1. ZrTiSi2 (space group Pmn21), (010) slab, 6.7-Å-thick slab: PBE+rVV10L E_vac − EF 2.79 eV